With HSE06 (partly with r²SCAN force constants) + T-matrix and Boltzmann transport, we obtain for interstitial P in wurtzite GaN [P63mc] (neutral, 1 unpaired electron, 1e20 defects/cm³, averaged over directions) (remark: the same calculation in r2SCAN missed its lab check; leaves out scattering by the defect's spin or reorientation; from a small supercell, whose images affect the defect strongly) a lattice thermal conductivity at 300 K (free paths limited by boundaries to 20 nm) of 14.8 W/(m K), a lattice thermal conductivity at 300 K (free paths limited by boundaries to 100 nm) of 29.9 W/(m K) and a lattice thermal conductivity at 300 K (free paths limited by boundaries to 1000 nm) of 54.4 W/(m K).